Simulation summary

formula; space group; case; functional; result
ZrAuAl; P63/mmc; -; PET-OMAD-S (machine-learned potential); "shear modulus (VRH average) 55.41 GPa; E_VRH 144.3 GPa; elastic constant C11 237.6 GPa; elastic constant C12 88.64 GPa; elastic constant C13 96.94 GPa; elastic constant C33 120.8 GPa"
Ga2 In1 P1 Sb2; Cm, no. 8; -; DFT (r2SCAN); "frequency of the lowest Γ-point optical mode (negative values denote imaginary frequencies) 48.98 1/cm; average lattice thermal conductivity at 300 K 13.59 W/m·K; κl,avg (300 K, no isotope scattering) 13.76 W/m·K"
Ag1 Cu3; I4/mmm, no. 139; -; hybrid DFT (HSE06); atomic volume 13.5 Å³ per atom
Bi2 Pd1 Pt2; R-3m, no. 166; (0001) biaxial strain, ε = -1%; hybrid DFT (HSE06); "DOS within ~0.2 eV of EF 0.336 states/eV per atom; elastic strain energy 2.139 meV/atom; mean in-plane stress σ∥ (positive = tensile) -1.713 GPa"